Computed values

1. Bi<sub>2</sub>Zn<sub>2</sub>Rb (I4/mmm): r²SCAN+rVV10 cell volume per atom 29.8 Å3/atom
2. TaCu<sub>3</sub>Te<sub>2</sub>Se<sub>2</sub> (Cmm2), gap: HSE06, wavelength: 589, thickness: 500: DFT (r2SCAN) computed Kane energy E<sub>P</sub> of the lowest direct interband transition 0.06 eV
3. ScB<sub>2</sub>C<sub>2</sub> (Pbam): DFT (r2SCAN) magnetic moment per atom 0.00 μB per atom
4. Rh<sub>2</sub>CaAs<sub>2</sub> (I4/mmm): DFT-PBEsol magnetic moment per atom 0.00 μB per atom
5. GaMgCl<sub>3</sub> (R3m): r²SCAN+rVV10 formation enthalpy -1.60 eV atom⁻¹
6. MgAgTlCl<sub>6</sub> (P312): optB86b-vdW calculated density 4.11 g/cc, energy relative to competing phases 9 meV/atom
7. InLuS<sub>2</sub> (R-3m): r²SCAN+rVV10 formation enthalpy -1.58 eV atom⁻¹
8. Sb<sub>2</sub>NH<sub>3</sub>O<sub>3</sub> (P31m): hybrid DFT (HSE06) computed smallest direct gap 3.86 eV
9. SnInRh<sub>3</sub>Se<sub>2</sub> (R-3m): anisotropic Eliashberg theory in PBEsol T<sub>c</sub> obtained by solving the anisotropic Eliashberg equations 0.0 K
10. YCoO3 (Pnma): DFT (r2SCAN) formation enthalpy -2.61 eV atom⁻¹
11. UTiB4 (P6/mmm): DFT (r2SCAN) calculated density 9.29 g/cc, energy relative to competing phases -7 meV/atom, cohesive energy 6.68 eV atom⁻¹, DOS at the Fermi level 0.45 per eV per atom
12. UBa<sub>2</sub>O<sub>2</sub>Cl<sub>2</sub>F<sub>4</sub> (C2/m): hybrid DFT (HSE06) computed smallest direct gap 2.95 eV
13. Au2Al6Si (P-62m), wavelength: 633, thickness: 10: DFT-PBEsol average C<sub>abs</sub>/V of a small sphere in water (λ = 700–1350 nm) 1.8 μm² per μm³, average interband ε<sub>2</sub> from 800 to 2500 nm 71.0
14. SrSbO<sub>3</sub> (P2<sub>1</sub>/c): hybrid DFT (HSE06) computed smallest direct gap 2.87 eV
15. MgLi<sub>2</sub>Ge<sub>3</sub> (I4<sub>1</sub>/amd): DFT (r2SCAN) energy width of the hyperbolic regime 0.00 eV, C*<sub>ab</sub> 2, CIELAB lightness 83, CIELAB red–green component 0.00, CIE b* -2, minimum plasma energy over polarizations 5.29 eV
16. TiCa<sub>2</sub>Si<sub>3</sub>O<sub>10</sub> (P-1): DFT (r2SCAN) formation enthalpy -3.23 eV atom⁻¹